First-principles data

At the r2SCAN+rVV10 level, Rh4Sc5La in P4/mmm shows a modulus of rigidity of 45 GPa and a tensile modulus of 117 GPa. According to r2SCAN+rVV10, Gd2LiS3 in C2/c has a modulus of rigidity of 45 GPa and a tensile modulus of 112 GPa. At the r²SCAN level, CaCuBi in P63/mmc shows a modulus of rigidity of 32 GPa and a tensile modulus of 80 GPa. At the r²SCAN level, Re4As5S4 in F-43m shows a modulus of rigidity of 60 GPa and a tensile modulus of 150 GPa. According to r2SCAN+rVV10, InSb2S4I in C2/m has a modulus of rigidity of 21 GPa and a tensile modulus of 51 GPa. According to r²SCAN, Ca2PN3 in Cmce has a modulus of rigidity of 77 GPa and a tensile modulus of 192 GPa. At the r²SCAN level, Ti2HfN2 in Immm shows a modulus of rigidity of 141 GPa and a tensile modulus of 347 GPa. According to r²SCAN, In2Mg3S6 in P-3m1 has a modulus of rigidity of 18 GPa and a tensile modulus of 46 GPa.